DFT results

r2SCAN+U run on ZnFeGe2O6 (space group C2/c) finished: maximum atomic magnetic moment μ_max = 3.48 μB, saturation magnetic polarisation Js = 0.00 T, FM stabilisation energy against the most favourable competing order = -2 meV per magnetic atom
r2SCAN meta-GGA run on CoSiTm (space group P4/nmm) (remark: 4f moments left out) finished: maximum atomic magnetic moment μ_max = 0.56 μB, saturation magnetic polarisation Js = 0.00 T, absolute spin polarisation at the Fermi level = 0.00 %, FM stabilisation energy against the most favourable competing order = -5 meV per magnetic atom
r2SCAN+U run on MoO₂Sc (space group C2/c) finished: maximum atomic magnetic moment μ_max = 2.13 μB, saturation magnetic polarisation Js = 0.00 T, FM stabilisation energy against the most favourable competing order = -567 meV per magnetic atom
r2SCAN meta-GGA run on AgBe₈Cd₁₅O₂₄ (space group P1) (remark: the magnetic order is undecided) finished: maximum atomic magnetic moment μ_max = 0.37 μB, saturation magnetic polarisation Js = 0.02 T, FM stabilisation energy against the most favourable competing order = -1 meV per magnetic atom
r2SCAN meta-GGA run on BiGdSe₃ (space group Pnma) (remark: the magnetic order is undecided) finished: maximum atomic magnetic moment μ_max = 7.01 μB, saturation magnetic polarisation Js = 0.00 T, FM stabilisation energy against the most favourable competing order = -1 meV per magnetic atom
r2SCAN meta-GGA run on Fe64CoSi63 (space group Pm-3m) (remark: the magnetic order is undecided) finished: maximum atomic magnetic moment μ_max = 1.73 μB, saturation magnetic polarisation Js = 0.02 T, absolute spin polarisation at the Fermi level = 13 %
r2SCAN+U run on Li₂Mn₅O₁₆Si₅ (space group P1) (remark: the magnetic order is undecided) finished: maximum atomic magnetic moment μ_max = 4.09 μB, saturation magnetic polarisation Js = 0.16 T, FM stabilisation energy against the most favourable competing order = -41 meV per magnetic atom
r2SCAN+rVV10 run on Cd₈ReTe₁₂Zn₃ (space group P1) finished: maximum atomic magnetic moment μ_max = 2.95 μB, saturation magnetic polarisation Js = 0.00 T, FM stabilisation energy against the most favourable competing order = -18.9 meV per magnetic atom
r2SCAN+U run on As₂BaLiNiO₈ (space group P1) (remark: the magnetic order is undecided) finished: maximum atomic magnetic moment μ_max = 1.06 μB, saturation magnetic polarisation Js = 0.07 T, FM stabilisation energy against the most favourable competing order = 0.1 meV per magnetic atom
r2SCANh run on CaO₈V₃ (space group P2₁/m) (remark: the magnetic order is undecided) finished: maximum atomic magnetic moment μ_max = 0.42 μB, saturation magnetic polarisation Js = 0.08 T, FM stabilisation energy against the most favourable competing order = 0.0 meV per magnetic atom
r2SCAN+rVV10 run on GeMn₅Si₂ (space group Cmcm) finished: maximum atomic magnetic moment μ_max = 3.34 μB, saturation magnetic polarisation Js = 1.60 T, absolute spin polarisation at the Fermi level = 7 %, FM stabilisation energy against the most favourable competing order = 27 meV per magnetic atom
r2SCAN meta-GGA run on Cu₂MoO₅ (space group C2/m) finished: maximum atomic magnetic moment μ_max = 0.63 μB, saturation magnetic polarisation Js = 0.00 T, FM stabilisation energy against the most favourable competing order = -13 meV per magnetic atom